Computed values

compound, system, functional, remark, reaction energy with products at infinite separation [eV]
"H/Si(001)-(2×1), H-covered everywhere but the reaction site", "reaction Cl* + H* → HCl(g) (recombinative desorption) at facing atoms of two dimer rows (Si-Cl and Si-H), 2.36 nm² cell", rev-vdW-DF2//r2SCAN+rVV10, not checked against measurements, 3.15